Fe3CoPt3Ni5 (Pmmm), shear strain of +2.25% between the [001] and [100] directions by r2SCAN → calculated energy gap 0.00 eV